Within r²SCAN, diffusion of the pair of substitutional S and a vacancy on Ru sites along the coincidence interface of RuAl(110) with Ta-terminated WC-type TaN(0001) (matched at 6:10 surface cells, rotated by 24.7°, TaN strained by 1.6% and -0.5%) (remark: this method missed its lab check; an idealized interface; the defect's lowest form includes an antisite, and might come apart; a path might leave an antisite behind) is found to have a migration barrier in the easiest direction minus the bulk's of 1.68 eV and a migration barrier in the easiest direction minus the bulk's, plus the segregation energy of 0.85 eV. Within HSEsol, F on O's site next to La on Hf's site in HfSiO4 [I41/amd] (in its lowest form at each charge) (remark: not checked against measurements) is found to have a lowest principal value of the elastic dipole (positive if it expands the crystal) (charge 0) of 23.8 eV, a middle principal value of the elastic dipole (positive if it expands the crystal) (charge 0) of 25.5 eV and a highest principal value of the elastic dipole (positive if it expands the crystal) (charge 0) of 28.2 eV. Within r²SCAN, a defect pair of Na on the Cu site and H at an interstitial site in cuprite Cu<sub>2</sub>O (charge +1) (remark: such values missed their lab check) is found to have an initial-state O 1s binding-energy shift from the perfect crystal (one atom 1.5 Å from the defect's centre) of 1.70 eV, an initial-state O 1s binding-energy shift from the perfect crystal (one atom 2.0 Å from the defect's centre) of -0.41 eV, an initial-state O 1s binding-energy shift from the perfect crystal (one atom 3.1 Å from the defect's centre) of 0.40 eV and an initial-state O 1s binding-energy shift from the perfect crystal (one atom 3.2 Å from the defect's centre) of 0.35 eV. Within DD-PBE0 on HSE06 geometries, a defect pair of vanadium on the Si site and F at an interstitial site in 4H-SiC [P6<sub>3</sub>mc, #186] (4H polytype, charge -1, spin 1/2, on the hexagonal site of Si, about Cs symmetry, nucleus: V with 1 F at 1.89 Å and 4 C at 1.99 to 2.03 Å, part of the defect and with the most spin) (remark: transition-metal guests' couplings missed their lab check; a mean over unlike nuclei or directions; the orbital term is left out, and may be large) is found to have an isotropic ⁵¹V hyperfine coupling a of -68.7 MHz and an axial ⁵¹V hyperfine coupling b (A∥ = a + 2b) of -88.8 MHz. A Ga atom (with a share of the trapped electrons; neighbours O at 1.88, 1.91 and 2.06 Å; nearest metal In at 2.65 Å; 1.59 Å from the defect) at an O vacancy with one H 2.9 Å away (charge -1; as H on metal; the missing O was bonded to 2 In, 1 Ga and 1 Zn; the metals nearest to the vacant site are Ga at 1.6 Å, In at 1.9 Å, Zn at 2.3 Å, In at 2.3 Å and Zn at 3.0 Å) in amorphous In-Ga-Zn oxide (In:Ga:Zn = 2:1:1) was studied in LAK on r2SCAN geometries (remark: such values missed their lab check; a learned potential made the glass; it may ionize in a larger cell; metals trap two of the electrons, and in HSE06 such forms are almost never as stable as charge +1; the sign means little, as η is near 1), where its quadrupole coupling C_Q of ⁷¹Ga equals -17.4 MHz and its field-gradient asymmetry η equals 0.97. Within DD-r2SCAN, Mn on the Al site in AlN (net spin 2 μB at charge +2 and 3 μB at charge +1) (remark: such values missed their lab check) is found to have a relaxation energy (charge +2, from the geometry of charge +1) of 0.75 eV, a Huang Rhys factor (charge +2, from the geometry of charge +1) of 10, an effective phonon energy (charge +2, along the +2/+1 configuration coordinate) of 66 meV, a relaxation energy (charge +1, from the geometry of charge +2) of 0.91 eV, a Huang Rhys factor (charge +1, from the geometry of charge +2) of 12 and an effective phonon energy (charge +1, along the +2/+1 configuration coordinate) of 67 meV. Within r2SCAN+rVV10, germanium dangling bond with two Ge neighbors and one O neighbor, near the interface between Ge(001) and SiO<sub>2</sub> (0.6 Å into the Ge from interface 1, total charge 0, reaction: Ge• + NH3 → Ge-NH2 + H) (remark: one path at one site in one model; the bonds that change differ from those named; the released atom ends up bonded, not free; not checked against measurements) is found to have an energy of the transition state relative to the neutral dangling bond alone and NH3 in the gas of 1.27 eV and an energy of the final state relative to the neutral dangling bond alone and NH3 in the gas of 0.92 eV. rock salt ZnO with S on 4.17% of the anion sites (stress-free, Zn48O46S2 cell) was studied in HSE06 on r2SCAN+rVV10 geometries (remark: not checked against measurements), where its highest filled level relative to the wurtzite phase's (aligned at the anions) equals 0.11 eV and its lowest empty level relative to the wurtzite phase's (aligned at the anions) equals 0.21 eV. The band of the Si-N stretch of NH2 bonded to Hf and Si (one mode per cell) at the reacting site before the step N-Hf(NH2)(NEtMe)2* + NH3 → N-Hf(NH2)2(NEtMe)* + HNEtMe (earlier: Hf(NEtMe)4 binds at N-H and loses NEtMe as HNEtMe, then NH3 replaces the grafted group's NEtMe with NH2, releasing HNEtMe) on (0001) face of beta-Si<sub>3</sub>N<sub>4</sub> carrying 6.0 NH<sub>2</sub> sites and 6.0 NH sites per nm² (1.5 nm² cell) was studied in r2SCAN+rVV10 (remark: not checked against measurements), where its infrared intensity (per cell, field normal to the surface) equals 45 km/mol. the reaction acac* → CH3C(CH)O* + CH3CO* on Al/Cu-terminated η2-CuAl(001) (axes b < c < a) (acac: acetylacetonate) was studied in harmonic transition-state theory on optB88-vdW//rev-vdW-DF2 (remark: the same calculation in rev-vdW-DF2 missed its lab check on barriers), where its log10 of the forward rate constant in s⁻¹ (200 °C) equals 8.1, its log10 of the forward rate constant in s⁻¹ (300 °C) equals 8.6, its log10 of the forward rate constant in s⁻¹ (400 °C) equals 9.1 and its log10 of the backward rate constant in s⁻¹ (300 °C, per site at unit coverages) equals 7.3. Cu on the Si site at the coincidence interface between tetragonal MoSi<sub>2</sub>(110) and Ti-terminated TiN(111) (one solute atom per 0.71 nm², matched at 4:9 surface cells, rotated by 0.1°, TiN strained by 0.9% and 0.6%) was studied in r²SCAN (remark: not checked against measurements; an idealized interface, with no sites tried inside the TiN), where its segregation energy from a substitutional site in bulk MoSi2 (negative if bound) (most stable site) equals -0.35 eV. Within DD-PBE0 on HSE06 geometries, a defect pair of S on the O site and Zr on the Hf site in m-HfO<sub>2</sub> (charge +1, spin 1/2, on the O site with 3 Hf at a mean 2.08 Å, about C1 symmetry, nucleus: O with 3 Hf at 2.06 to 2.23 Å and 1 S at 2.35 Å, 2.35 Å from the atom with the most spin) (remark: this charge is never the stable one) is found to have an isotropic ¹⁷O hyperfine coupling a of -50.7 MHz, an axial ¹⁷O hyperfine coupling b (A∥ = a + 2b) of -45.4 MHz, a quadrupole coupling eQVzz/h of ¹⁷O of -3.16 MHz and a net spin on the atom (in its Voronoi cell) of 0.271 electrons. Within rev-vdW-DF2, the surface-bound N atom on a slab of Ti<sub>5</sub>Si<sub>3</sub>(0001) with Si and Ti in the top layer (the most weakly bound atom of an adsorbed layer of 10.4 N atoms/nm² (5 per cell), with the others left on the surface, most stable site) (remark: metastable, as a structure with one of the layer's atoms under the surface lies lower) is found to have a largest displacement of a host atom (in the cell, from all its N atoms together) of 0.57 Å and a strain energy of the host lattice (in the cell, from all its N atoms together) of 2.01 eV. A C atom (bonded to H, C and N; one of 2 alike) of intact adsorbed 1,3-dimethylimidazol-2-ylidene on OH-terminated m-ZrO<sub>2</sub>(-111) (4.5 bridging OH nm⁻²) (coverage 0.75 per nm²) was studied in r2SCAN ΔSCF on r2SCAN+rVV10 geometries (remark: its lab check passed, but had no case like this; a bond of the surface opens), where its core-level C 1s binding energy (from the vacuum level of the adsorbate-free surface, calibrated to one measured line) equals 290.87 eV. Within harmonic transition-state theory on r2SCAN+rVV10//rev-vdW-DF2, the reaction Ni(CH3C(O)CHC(CH2)O)(acac)* → Ni(acac)* + CH3C(O)CHC(CH2)O* on Al-terminated Ni2Al3(10-11) (acac: acetylacetonate) (remark: the same calculation in rev-vdW-DF2 missed its lab check on barriers; the barrier may be far too high, as the path may not begin at the reactant's lowest pose) is found to have a log10 of the forward rate constant in s⁻¹ (200 °C) of 0.8, a log10 of the forward rate constant in s⁻¹ (300 °C) of 2.9, a log10 of the forward rate constant in s⁻¹ (400 °C) of 4.4 and a log10 of the backward rate constant in s⁻¹ (300 °C, per site at unit coverages) of -12.9. Within PBE0-D3(BJ)//ωB97X-D3(BJ), the gas-phase protolysis TiH(CH3)Cp2 + H2 → TiH2Cp2 + CH4 (remark: the same calculation in ωB97M-V missed its lab check on transition metals' reaction enthalpies) is found to have a reaction enthalpy at 298 K of -46.3 kJ/mol. Within LAK on r2SCAN geometries, an In atom (bonded to 6 O; 3.37 Å from the defect) at an O vacancy with one H 3.3 Å away (charge -1; as H on metal; the missing O was bonded to 3 In and 1 Zn; the metals nearest to the vacant site are In at 1.8 Å, In at 1.9 Å, In at 2.0 Å, In at 3.4 Å and In at 3.5 Å) in amorphous In-Zn-O with In:Zn = 2:1 (remark: such values missed their lab check, which had only other elements; a learned potential made the glass; metals trap two of the electrons, and in HSE06 such forms are almost never as stable as charge +1) is found to have a quadrupole coupling C_Q of ¹¹⁵In of -190 MHz. Within r²SCAN, an O atom (bonded to 2 Ga and 1 Zn; 3.90 Å from the defect) at interstitial H (charge -1; as a hydroxyl; nearest metals Zn at 2.4 Å, Ga at 2.4 Å, Ga at 2.6 Å, Ga at 2.8 Å and Zn at 3.1 Å) in amorphous multicomponent oxide with In, Ga and Zn cations in a mole ratio of 1:3:6 (remark: such values missed their lab check; a learned potential made the glass; metals trap two of the electrons, and in HSE06 such forms are almost never as stable as charge +1) is found to have a quadrupole coupling C_Q of ¹⁷O of 5.30 MHz and a field-gradient asymmetry η of 0.82. Within r²SCAN, an O atom (bonded to 4 Zn; 2.70 Å from the defect) at interstitial H (charge -1; as H on metal; nearest metals Zn at 1.8 Å, Zn at 1.8 Å, Zn at 2.6 Å, Zn at 2.8 Å and Zn at 2.8 Å) in amorphous Ga-Zn-O with Ga:Zn = 1:5 (remark: not checked against measurements; a learned potential made the glass; usually not the lowest form at this charge; without the cell's charged background, about 0.2 eV higher per unit of positive charge; with the core hole its sign may differ) is found to have an initial-state O 1s binding-energy shift (relative to its element's mean in the defect-free film) of -0.32 eV and an initial-state O 1s binding-energy shift (relative to the same atom without the defect) of -0.16 eV. Cu on the Ce site in fluorite CeO<sub>2</sub> (in the growth that favours it most, with chemical potentials relative to the elements of -0.47 eV for Cu and -8.97 eV for Ce) was studied in r2SCAN with HSE06 band edges (remark: an unsure finite-size correction; not checked against measurements), where its formation energy with Fermi level at valence band top (charge +5) equals -2.02 eV. the reaction MoBr4* + Si* → MoBr3* + SiBr* on Si-terminated hexagonal MoSi2(10-11) was studied in harmonic transition-state theory on optB88-vdW//rev-vdW-DF2 (remark: the same calculation in rev-vdW-DF2 missed its lab check on barriers; the surface itself rearranges; a much lower path may exist; further bonds break past the saddle), where its log10 of the forward rate constant in s⁻¹ (200 °C, per site at unit coverages) equals -2.7, its log10 of the forward rate constant in s⁻¹ (300 °C, per site at unit coverages) equals 0.0, its log10 of the forward rate constant in s⁻¹ (400 °C, per site at unit coverages) equals 2.0 and its log10 of the backward rate constant in s⁻¹ (300 °C, per site at unit coverages) equals -3.6. Within PBEsol ΔSCF on HSE06 geometries, an added Si atom (bonded to 3 N at 1.70 to 1.71 Å; 1.4 Å into the GaN from the interface at the Ga face (0001) of GaN) at a Ga dangling bond (backed by three N) with Si in place of the Ga (charge +2; 1.4 Å into the GaN from the interface at the Ga face (0001) of GaN) in a stack of GaN(0001)–Al<sub>2</sub>SiO<sub>5</sub> interface structure (remark: atoms' shifts narrowly missed their lab check; one small model of the interface; the frozen core made Si's shifts 12% too large in test molecules; includes this model's interface dipole) is found to have a core-level Si 2p binding-energy shift (relative to the mean line inside the amorphous Al2SiO5 without the defect) of 1.02 eV, an initial-state part of the Si 2p shift (relative to the mean line inside the amorphous Al2SiO5 without the defect) of 2.18 eV and a final-state (screening) part of the Si 2p shift (relative to the mean line inside the amorphous Al2SiO5 without the defect) of -1.16 eV. Cd on Ga's site next to Mg on Ga's site in wurtzite GaN [P63mc] (net spin 2 μB at charge 0 and 1 μB at charge -1) was studied in HISS (remark: from an extrapolated curve; such barriers missed their lab check, and real ones can be far lower), where its classical capture barrier from the configuration-coordinate curves (hole capture at charge -1) equals 0.01 eV. The reaction Ge-S + H2 → Ge-H + H-S of one molecule with one Ge-S bond in amorphous GeS2 (at one 2.14 Å bond picked for a low product, with the attacked Ge bonded to 3 S, and the leaving S to 2 Ge at an angle of 104° to the bond) was studied in PBE0-D3(BJ) on r2SCAN+rVV10 geometries (remark: barely checked against measurements; a learned potential made the glass; probably about 0.2 eV too low, to judge by coupled cluster on molecules; the attacked bond doesn't fully break), where its transition-state energy (relative to the free gas and the empty glass) equals 1.18 eV and its activation barrier (from the molecule's lowest state beside the bond) equals 1.30 eV.